Computed values

At the HSE06 on r2SCAN geometries level, an O atom (bonded to 1 In, 1 Ga and 1 Zn; 2.14 Å from the defect) at interstitial H (charge +1; as a hydroxyl; nearest metals In at 2.8 Å, Zn at 2.9 Å, In at 3.0 Å, Zn at 3.0 Å and In at 3.1 Å) in amorphous InGaZnO4 of low density (5.24 g/cm³) (remark: such values missed their lab check; a learned potential made the glass; includes a lasting rearrangement of the glass) shows a C_Q (e²qQ/h) of ¹⁷O of 4.98 MHz.